compound  space group  functional  states at the Fermi level [per eV per atom]
scandium indium titanium selenide Sc3In3TiSe8  R-3m, No. 166  r²SCAN+rVV10  0.11
TaMnPd14 intermetallic  P4/mmm, No. 123  r2SCAN  0.78
lanthanum aluminum germanide La3AlGe3  Imm2, No. 44  r2SCAN  0.46
V12WAl3  Pmmm  r2SCAN  1.19
ScNiRhGe3  I4/mmm  r2SCAN  0.37
La7Ag  Fm-3m  r2SCAN  1.19
SrMg9Al2 intermetallic  I41/amd, No. 141  r2SCAN  0.48
PuPt2  Fd-3m  r2SCAN  0.90
PdGeAs4  P21/c  r2SCAN  0.19
Y3RhCu2 intermetallic  P4/mmm, No. 123  r2SCAN  0.67
Sc2Ni4Zn3 intermetallic  Cmce, No. 64  r2SCAN  0.52
TaPd6Cu intermetallic  P4/mmm, No. 123  r2SCAN  0.66